First-principles data

Crystal; Symmetry; Functional; Critical temperature for superconductivity with Coulomb parameter μ* = 0.10 [K]; Critical temperature for superconductivity with Coulomb parameter μ* = 0.16 [K]
InZr₃N₂; P6₃/mmc, #194; r2SCAN meta-GGA; 8.8; 4.5
Sr3Ir4Ga4; I-43m; r2SCAN meta-GGA; 0.19; 0.00